Calculated properties

Ga dangling bond (backed by three N) with added Cl near the interface of Al2SiO5 on GaN(0001), 0.8 Å into the GaN from interface 1, the Ga face, (0001), of GaN against Al2SiO5 / DFT-r2SCAN (remark: one site in one model; the site was built around H, so may be tight; a lower structure may be missing; includes a wider rearrangement of the stack; not checked against measurements) / binding energy E_b referenced to an isolated Cl atom, positive for a bound state, with the defect charge unchanged at +1 -0.07 eV
cubic W (Im-3m, No. 229), substrate-free layer, 1.12 nm thick, parallel to the (110) plane, 5 atomic layers / PBEsol on rescaled r²SCAN geometries (remark: this method missed its lab check on elements' work functions) / WF 4.88 eV
AlH3(NMe3) adsorbed on bare Rh(111), coverage 1.01 per nm², intact / r²SCAN+rVV10 (remark: partly dissociated, with a bond stretched by over 18%) / closest bonding distance of adsorbate Al to surface Rh 2.35 Å / closest bonding distance of adsorbate H to surface Rh 1.62 Å / largest Al-H bond length change, adsorbed minus free molecule 0.327 Å / largest Al-N bond length change, adsorbed minus free molecule -0.065 Å
CH2CC* → CH2* + C2* on TaN(10-11) (ε phase, N-term.) / harmonic transition-state theory on optB88-vdW//rev-vdW-DF2 (remark: the same calculation in rev-vdW-DF2 missed its lab check on barriers) / log10 of the forward rate constant in s⁻¹ at 200 °C -1.0 / log10 of the forward rate constant in s⁻¹ at 300 °C 1.6 / log10 of the forward rate constant in s⁻¹ at 400 °C 3.3 / log10 of the reverse rate constant in s⁻¹ at 300 °C, per site at unit coverages 0.5
polar orthorhombic HfO2 (Pca2_1, No. 29), Ta_Hf, net spin 1 μB at charge -4 and 0 μB at charge -5 / DD-r²SCAN (remark: an unsure charge correction; such values missed their lab check) / free-to-bound emission linewidth at 0 K (hole capture in charge state -5) 0.45 eV
glassy MgSiO3, reaction Si-O + H2O → Si-OH + H-O of one molecule with one Si-O bond, at one 1.71 Å bond picked for a low product, with the attacked Si bonded to 4 O, and the leaving O to 2 Si and 1 Mg at angles of 112° and 112° to the bond, at the transition state / r²SCAN+rVV10 (remark: a learned potential made the glass; other bonds change too) / QTAIM charge of the attacked Si center 3.22 e / Bader effective charge of the departing O atom -1.56 e / partial charge (Bader) on the molecule's O -1.41 e / AIM charge on the hydrogen atom being transferred 0.66 e
excess Li atom in non-crystalline CaMgSi2O6, charge +1, mean over cells / r²SCAN+rVV10 on r²SCAN geometries (remark: not checked against measurements; a learned potential made the glass) / barrier for 10 Å migration out of its deepest site 1.11 eV
polar orthorhombic (Pca21) ZrO2 with Ca on 3.12% of the cation sites and compensating vacancies on 1.56% of the O sites, (111) film at +2% biaxial strain, one quasi-random Zr31CaO63 cell, uniform polarization reversal through the tetragonal structure / HSE06 on r²SCAN+rVV10 geometries / calculated band gap (at the transition state) 5.4 eV
low-density amorphous InGaZnO4 (5.24 g/cm³), O atom (bonded to 2 In, 1 Ga and 1 Zn; 3.39 Å from the defect) at an O vacancy holding one H (charge -1; as H on metal; the missing O was bonded to 1 In, 1 Ga and 1 Zn; nearest metals Zn at 1.6 Å, Ga at 2.1 Å, In at 2.7 Å, In at 3.6 Å and In at 3.7 Å) / HSE06 on r²SCAN geometries (remark: such values missed their lab check; a learned potential made the glass; metals trap two of the electrons, and in HSE06 such forms are almost never as stable as charge +1; includes a lasting rearrangement of the glass) / oxygen-17 quadrupolar coupling C_Q 2.33 MHz
CO on the (111) surface of molybdenum / detailed balance with unit sticking on rev-vdW-DF2 (remark: this method missed its lab check on binding energies) / log10 k_des(200 °C) in s⁻¹ -5.0 / log10 k_des(300 °C) in s⁻¹ -1.3 / log10 k_des(400 °C) in s⁻¹ 1.3
a-Ga-Zn-O (Ga:Zn = 1:1) containing an H_i defect, mean over sites / DD-PBE0 (remark: a learned potential made the glass; not checked against measurements; some of its traps are shallow in r2SCAN, and may ionise in a larger cell) / E_c − ε(1+/1-) 0.29 eV / thermodynamic transition level ε(+1/-1) measured downwards from the CBM, after any downhill hop in each charge state 0.29 eV
non-crystalline In-Zn oxide of metal composition In:Zn = 1:1, O atom (bonded to 2 In and 1 Zn; 3.77 Å from the defect) at an O vacancy (charge 0; the missing O was bonded to 4 In; nearest metals In at 1.9 Å, In at 2.1 Å, In at 2.2 Å, In at 2.4 Å and Zn at 3.5 Å) / DFT-r2SCAN (remark: not checked against measurements; a learned potential made the glass; it may ionize in a larger cell; with the core hole its sign may differ) / O 1s XPS binding energy shift (initial-state approximation) referenced to the mean of all O sites in the defect-free film -0.01 eV / O 1s binding energy shift in the initial-state approximation, relative to the same atom without the defect -0.06 eV
bare GaAs(001)-β2(2×4), reaction H2(g) → H* + H* (dissociative adsorption) at the two atoms of one dimer (bare As and bare As), the dimer is a top one, 2.55 nm² cell / r²SCAN+rVV10 / ZPE shift of the forward reaction barrier, from the adsorbed state -0.06 eV / ZPE correction to the transition state energy, referenced to the separated reactants 0.01 eV / change in zero-point energy on adsorption, before reaction 0.06 eV / difference in zero-point energy between the product and the separated reactants (product minus reactants) 0.12 eV
dissociative ionization of gaseous InBr3 into InBr2 + Br⁺ + 2 e⁻ by electron impact / r²SCAN-D4//ωB97X-D3(BJ) (remark: not checked against measurements) / thermochemical threshold at 0 K 14.93 eV
clean Ru(0001), (cyclopentadienyl)tris(dimethylamido)hafnium adsorbed on a full inhibitor layer of benzotriazole (bound by benzotriazole → C6H5N3*; 1.9 per nm²), less one molecule per cell,, 1.57 nm² cell / r²SCAN+rVV10 / shortest distance from the molecule's N to the surface's Ru 2.20 Å / shortest distance from the molecule's Hf to the surface's Ru 2.97 Å / z(Hf, precursor) − z(top heavy atom, undisturbed layer) 0.4 Å / net QTAIM (Bader) charge of the adsorbed species 0.03 e
pristine amorphous Al2O3, reaction MoOCl4 → MoOCl3* + Cl*, 1.11 nm² cell, gas at 10 Pa / transition-state theory on r²SCAN+rVV10 (remark: this method missed its lab check on sticking probabilities; one patch of a glass that a learned potential made) / log10 of the backward rate constant (s⁻¹) at 250 °C -3.3 / log10 of the fraction of impinging molecules that react at 250 °C 0.0
non-crystalline Si3N4 with 4.3 surface NH2 and 4.3 surface NH per square nanometer, reaction N-H* + MoO2Cl2 → N-MoO2Cl* + HCl at a full inhibitor layer of hexafluoroacetylacetone (enol) (bound by Hhfac + NH2* → C5HO2F6* + NH3; 1.7 per nm²), 1.16 nm² cell / r²SCAN+rVV10 (remark: one patch of a glass that a learned potential made; the slab has a lower form) / Bader charge on the reacting N atom in the transition state -2.00 e / Bader charge on the reacting H atom in the transition state 0.40 e / Bader charge on the reacting Mo atom in the transition state 2.53 e / Bader charge on the reacting Cl atom in the transition state -0.48 e
fluorosilicate glass (SiOF) with 7 atomic percent fluorine (model composition Si36F8O68), one Ne atom, at one cell's bottleneck, in a ring of 8 Si and 8 O atoms, centred 2.38 Å from the nearest atom of the undisturbed glass, closest contact Ne to O 2.58 Å / r²SCAN+rVV10 (remark: the glass is a bond-switching model) / jump distance 3.7 Å / largest net host-atom displacement for the hop across the barrier 0.1 Å / energy barrier for that single jump from its higher-energy side at coarser settings 0.13 eV / single-jump E_a from the more stable side (coarser settings) 0.17 eV
amorphous In-Ga-Zn-O (In:Ga:Zn = 5:1:3), O atom (bonded to 2 In and 1 Ga at 1.83 to 2.24 Å), defect-free, quenched sample 3 / DFT-r2SCAN (remark: such values missed their lab check; a learned potential made the glass) / oxygen-17 quadrupolar coupling C_Q 3.52 MHz / quadrupolar asymmetry 0.11
SiF4 on the clean rutile SnO2(110) surface, coverage 0.78 per nm², reacted: split into SiF3 (on O and Sn) and F (on Sn), 1 Si-F bond opened / ωB97M-V//r²SCAN+rVV10 (remark: not checked against measurements; depends on the slab's thickness; other products may be lower) / E_ads for reactive adsorption from the gas phase (negative if exothermic) -2.34 eV
gaseous Mo(cod)(CO)3, name: tricarbonyl(1,5-cyclooctadiene)molybdenum / ωB97X-D3(BJ) / q_Hirshfeld(Mo) 0.31 e / Hirshfeld charge on the 1,5-cyclooctadiene ligand 0.09 e / lowest Hirshfeld charge on any carbonyl ligand -0.14 e / maximum Hirshfeld ligand charge q_max(CO) -0.13 e
Sb + Cs system (two neutral atoms in free space), lowest electronic state found, head-on collision, by centre-of-mass energy / scalar-relativistic Hartree-Fock (remark: not checked against measurements) / distance of closest approach at 1000 eV 0.752 Å / distance of closest approach at 3000 eV 0.537 Å
amorphous In-Ga-Zn-O (In:Ga:Zn = 1:1:2), H atom (of a hydroxyl; nearest O at 1.002 and 1.61 Å; its O has Zn at 1.98 Å (which has 5 O), Zn at 2.05 Å (4 O), In at 2.33 Å (6 O)) at interstitial H (charge +1; as a hydroxyl; nearest metals Zn at 2.2 Å, Zn at 2.4 Å, Zn at 2.5 Å, Ga at 2.5 Å and In at 2.7 Å) / LAK on r²SCAN geometries (remark: such values missed their lab check, which had only other elements; a learned potential made the glass) / ²H C_Q 0.182 MHz / quadrupolar asymmetry 0.03
gaseous IrH2F2, name: difluorodihydridoiridium / ωB97M-V//ωB97X-D3(BJ) / iridium 5d content of the orbital vacated by vertical electron removal 71 % / fluorine 2p content of the orbital vacated by vertical electron removal 29 % / RMS radius of the vertically ionized orbital 1.3 Å